* dissociation of adsorbed HCOOH into adsorbed CHOH and O on Ru(10-15): RPBE//rev-vdW-DF2 (remark: not checked against measurements) reaction energy (each species adsorbed separately) -0.57 eV
* amorphous Ga-Zn-O with Ga:Zn = 1:5, Zn atom (bonded to 4 O; 2.63 Å from the defect) at interstitial H (charge -1; as a hydroxyl; nearest metals Zn at 2.4 Å, Zn at 2.4 Å, Zn at 2.6 Å, Zn at 2.6 Å and Zn at 3.3 Å): HSE06 on r²SCAN geometries (remark: such values missed their lab check; a learned potential made the glass; it may ionize in a larger cell; metals trap two of the electrons, and in HSE06 such forms are almost never as stable as charge +1; includes a lasting rearrangement of the glass) quadrupole coupling C_Q of ⁶⁷Zn -20.7 MHz
* amorphous Si₃₆O₇₅H₆ cell representing SiO₂ with one OH per six silicon atoms, reaction Si-OH + HF → Si-F + H2O of one molecule with one Si-OH bond, at a 1.61 Å scissile bond chosen as representative, where the attacked silicon has 4 O ligands and the leaving oxygen binds 1 H and 1 Si at 119° to the bond: PBE0-D3(BJ) on r²SCAN+rVV10 geometries (remark: the same calculation in r2SCAN+rVV10 missed its lab check on reaction energies; the glass is a bond-switching model) reaction energy (from the free gas and the empty glass, with the by-product removed to the gas, negative if favourable) -0.25 eV
* the gas-phase dissociation SiMe2(OSiMe3)2 → CH3Si(O)(CH3)OSi(CH3)3 + SiMe3, parent molecule: octamethyltrisiloxane: B2GP-PLYP-D3(BJ)//ωB97X-D3(BJ) (remark: not checked against measurements) bond dissociation energy at 0 K 5.96 eV
* aqueous [Hf(C2H5NO2)(OH)4(H2O)], distorted octahedral, singlet, ligand bound by 1 carboxyl O, protonated at amine N; ligand, in any protonation state: glycinate: B3LYP-D4/C-PCM with no outer waters O-H bond length of the most positive H 0.971 Å, zero-point energy 405.0 kJ/mol, coordination number of Hf 6
* TiAl₃ (I4/mmm), titanium-site molybdenum: r²SCAN Bader charge of Mo -1.85 e, magnetic moment of Mo 0.0 μB, relaxation volume -4.4 Å³, shortest Mo-Al distance 2.69 Å
* amorphous Ga-Zn-O with Ga:Zn = 1:2, O atom (neighbours Ga at 1.83 Å (which has 4 O), Ga at 1.87 Å (3 O), Zn at 2.07 Å (5 O); 3.2 Å from the defect) at an O vacancy (charge +1; the missing O was bonded to 2 Ga and 2 Zn; nearest metals Zn at 1.7 Å, Ga at 1.8 Å, Ga at 2.2 Å, Zn at 2.9 Å and Ga at 3.6 Å): r²SCAN (remark: a learned potential made the glass; this form is never the stable one in HSE06) net s spin on the atom (in its PAW sphere) 0.004 electrons, net p spin on the atom (in its PAW sphere) 0.063 electrons
* 2D GeSe (monolayer, SnS prototype), unpolarized state clamped to the polar lattice, -4% equibiaxial strain: PBEsol (remark: not checked against measurements) energy relative to the polar form 1.83 meV per 4-atom cell
* pseudomorphic Pd film on Cu(110): RPBE (remark: the same calculation in r2SCAN+rVV10 missed its lab check on wetting) binding energy per atom of the first monolayer against free atoms (positive if bound) 3.26 eV, energy per atom to bury the first monolayer under the substrate's top layer -0.07 eV
* Ti in fcc Cu at the Σ = 11 symmetric tilt boundary, GB plane (113), rotation axis [1-10], areal solute density 1/0.85 nm⁻²: r²SCAN (remark: only its sign was checked against measurements) Rice-Wang change in the work of separation per solute atom (negative if embrittling) (solute left where the cleavage finds it) 0.47 eV, change in the work of separation per area (solute left where the cleavage finds it) 0.09 J/m²
* Au₂Be (I4/mmm), (101) surface orientation, [010] transport direction, no grain boundaries, purely diffuse surface scattering: r²SCAN + a Boltzmann size-effect model (remark: not checked against measurements; its bulk resistivity comes from a calculation that missed its lab check) thin-film resistivity at 295 K (5 nm thick) 17.4 μΩ cm, thin-film resistivity at 295 K (10 nm thick) 12.9 μΩ cm, thin-film resistivity at 295 K (20 nm thick) 10.5 μΩ cm
* N_O in amorphous In-Ga-Zn-O (In:Ga:Zn = 1:1:4), 4-fold O site, pre-defect Zn–O distances 1.99/2.03/2.04/2.09 Å: DD-PBE0 (remark: a learned potential made the glass; not checked against measurements, and a related check on crystals missed; one site in one model) transition level below conduction band (+1/-1) 1.39 eV, transition level above valence band (+1/-1) 1.90 eV
* adsorbed Ru monomer on ML 1T-HfS₂: transition-state theory on HSE06//r²SCAN+rVV10 with r²SCAN+rVV10's prefactor (remark: the same calculation in r2SCAN+rVV10 missed its lab check on barriers) rate per path of hopping in the easiest direction (25 °C) 2e-09 s⁻¹, rate per path of hopping in the easiest direction (100 °C) 3.9e-05 s⁻¹, rate per path of hopping in the easiest direction (250 °C) 3.0 s⁻¹, rate per path of hopping in the easiest direction (400 °C) 1600 s⁻¹
* Si₂N₂O (Cmc2₁), silicon vacancy, charge -1, spin 1/2, about C1 symmetry, nucleus: Si with 1 O at 1.63 Å and 3 N at 1.72 to 1.73 Å, 3.7 Å from the atom with the most spin: HSE06 (remark: this charge is never the stable one; the isotropic part lacks core polarization) isotropic ²⁹Si hyperfine coupling a 1.59 MHz, axial ²⁹Si hyperfine coupling b (A∥ = a + 2b) 0.23 MHz
* an O vacancy with added F near the interface of amorphous HfO2 on amorphous InGa3Zn2O8, 1.0 Å into the amorphous HfO2 from interface 1: HSE06 (remark: one site in one model; includes a wider rearrangement of the stack; a lower structure may be missing; not checked against measurements) binding energy (positive if bound) relative to interstitial F 4.0 Å into the amorphous HfO2 (Fermi level at the VBM of amorphous InGa3Zn2O8) -2.06 eV, binding energy (positive if bound) relative to interstitial F 4.0 Å into the amorphous HfO2 (Fermi level at mid-gap of amorphous InGa3Zn2O8) 0.80 eV, binding energy (positive if bound) relative to interstitial F 4.0 Å into the amorphous HfO2 (Fermi level at the CBM of amorphous InGa3Zn2O8) 0.98 eV
* the reaction AlHF2* → AlF2* + H* on Mo(110): RPBE//rev-vdW-DF2 (remark: this method puts whole depositions too far uphill; a bond is so stretched that an adsorbate may be little more than its pieces) reaction energy (each species adsorbed separately) -0.02 eV
* gas-phase reaction Si(NMe2)3(OtBu) → Si(NMe2)2(OtBu) + NMe2: a collision-limit estimate on CCSD(T)//PBE0-D3(BJ) (remark: not checked against measurements) log10 of an upper bound on the high-pressure rate constant in s⁻¹ (200 °C) -25.4, log10 of an upper bound on the high-pressure rate constant in s⁻¹ (300 °C) -17.4, log10 of an upper bound on the high-pressure rate constant in s⁻¹ (400 °C) -11.8
* non-crystalline In–Ga–Zn oxide with [In]:[Ga]:[Zn] = 2:2:1, In atom (neighbours O at 2.13, 2.21, 2.23, 2.26 and 2.31 Å; H at 1.82 Å; nearest metal In at 3.06 Å; 1.82 Å from the defect) at interstitial H (charge -1; as H on metal; nearest metals In at 1.8 Å, In at 2.1 Å, Ga at 3.3 Å, Zn at 3.4 Å and In at 3.6 Å): r²SCAN ΔSCF (remark: not checked against measurements; a learned potential made the glass; usually not the lowest form at this charge; without the cell's charged background, about 0.2 eV higher per unit of positive charge) core-level In 3d binding-energy shift (relative to its element's mean in the defect-free film) -0.21 eV
* zinc-blende GaP (F-43m), pair made of phosphorus-site oxygen and the gallium vacancy, most favourable atomic arrangement for each defect charge: HSE06 (remark: not checked against measurements) lowest principal value of the elastic dipole (positive if it expands the crystal) (charge -1, Fermi level at the valence band top) -18.8 eV, middle principal value of the elastic dipole (positive if it expands the crystal) (charge -1, Fermi level at the valence band top) -13.5 eV, highest principal value of the elastic dipole (positive if it expands the crystal) (charge -1, Fermi level at the valence band top) -4.6 eV
* 2-atom Pt nanocluster on a single-layer 1T-SnS₂ nanosheet, energetically lowest form found, including reactive binding to the surface: r²SCAN+rVV10 (remark: this method missed its lab check; it reacts with the surface, and a lower structure may well be missing) binding energy per atom against isolated adatoms (positive if bound) 0.19 eV, energy per atom relative to the bulk metal 0.95 eV, binding energy per atom against free atoms (positive if bound) 5.16 eV
* non-crystalline In–Ga–Zn oxide with [In]:[Ga]:[Zn] = 10:1:1, O atom (bonded to 3 In; 3.37 Å from the defect) at an O vacancy (charge 0; the missing O was bonded to 4 In; nearest metals In at 2.0 Å, In at 2.0 Å, In at 2.5 Å, In at 3.0 Å and Zn at 3.4 Å): r²SCAN (remark: such values missed their lab check; a learned potential made the glass; it may ionize in a larger cell) quadrupole coupling C_Q of ¹⁷O 4.79 MHz, field-gradient asymmetry η 0.38
* an isolated pair of neutral Cr and Zn atoms, lowest electronic state found, spin-unrestricted: scalar-relativistic r²SCAN expectation value of S² (2 Å apart) 12.01, expectation value of S² (2.2 Å apart) 12.01, expectation value of S² (2.4 Å apart) 12.01
* free pair of neutral beryllium and thallium atoms, lowest-energy electronic solution found, head-on encounter, energy as E_CM: scalar-relativistic CCSD(T) (remark: not checked against measurements; lacks spin-orbit coupling, which matters here) distance of closest approach (at 1 eV) 1.940 Å, distance of closest approach (at 3 eV) 1.732 Å, distance of closest approach (at 10 eV) 1.416 Å, distance of closest approach (at 30 eV) 1.128 Å, distance of closest approach (at 100 eV) 0.845 Å, distance of closest approach (at 300 eV) 0.616 Å
* Pca2₁ ZrO₂ with 6.25% Pr on cation sites, compensated by vacancies on 1.56% of O sites, fully relaxed Zr₃₀Pr₂O₆₃ supercell, one special quasi-random structure: r²SCAN+rVV10 (remark: not checked against measurements) Hill bulk modulus 197 GPa, Hill shear modulus 98 GPa
* dissociative electron ionisation of an isolated WS molecule into W⁺, neutral S and 2 outgoing electrons: ωB97M-V//ωB97X-D3(BJ) (remark: not checked against measurements; a ground state's spin is unsure) thermochemical threshold energy at 0 K 12.67 eV
* interstitial H near the interface of SiO2 on Si(001) under 1.5% biaxial compression, 0.5 Å into the amorphous SiO2 from interface 1, bonded to 1 Si at charge +1, bonded to 1 Si at charge -1, Fermi level at the VBM of Si, against H2 molecules: r²SCAN (remark: one site in one model; not checked against measurements) formation energy (charge +1) -0.42 eV
* Cu-substituted NbSi₂(10-12) (Si-terminated, one Si → Cu, site depth 4.1 Å): r²SCAN+rVV10 on rescaled rev-vdW-DF2 geometries (remark: the same calculation in rev-vdW-DF2 missed its lab check on pure metals) substitution energy (Cu taken from solid Cu, Si returned to solid Si) 1.60 eV
* free pair of neutral rhodium and lead atoms, μ < 0 if Pb is δ−, lowest-energy electronic solution found: scalar-relativistic r²SCAN dipole moment (0.9 Å apart) 2.21 D, dipole moment (1 Å apart) -0.16 D, dipole moment (1.1 Å apart) -0.05 D, dipole moment (1.2 Å apart) 0.47 D, dipole moment (1.3 Å apart) 0.38 D, dipole moment (1.4 Å apart) 0.64 D
* SiGe (F-43m) with P on 6.25% of the Ge sites (1.5×10²¹ cm⁻³), ordered alloy, periodic array of neutral dopants, at the undoped r2SCAN lattice, no spin-orbit coupling: r²SCAN (remark: the same calculation in HSE06 missed its lab check; the sampled k-points may miss some valleys) optical effective mass (undoped host with as many electrons in jellium) 0.392 m_e, unscreened plasma energy (undoped host with as many electrons in jellium) 2.27 eV
* ZB GaAs, pair made of arsenic-site nitrogen and the arsenic vacancy, charge -1, C1 symmetry, local vibrational mode: the 2nd highest of 3: r²SCAN share of the mode's kinetic energy (on the defect's N) 0.94, share of the mode's kinetic energy (on a Ga 2.07 Å from the defect's N) 0.02, angle of the motion from a ⟨110⟩ direction (for the defect's N) 15 degrees
* bare Si₀.₅Ge₀.₅(100) in the p(2×2) buckled-dimer reconstruction, reaction SiH3Me → SiH2Me* + H* (SiH3Me = methylsilane), slab cell with a surface area of 1.22 nm²: optB88-vdW//r²SCAN+rVV10 (remark: not checked against measurements; one random arrangement of the alloy) reaction energy (from the separated reactants to the adsorbed products) -1.67 eV
* Ti in place of one Al atom 2.1 Å below the Al/Ni-terminated NiAl(110) surface: rev-vdW-DF2 (remark: this method missed its lab check on pure metals) substitution energy (Ti taken from solid Ti, Al returned to solid Al) 0.19 eV, segregation energy (from the like site 4.2 Å deep, negative if this site is favored) -0.22 eV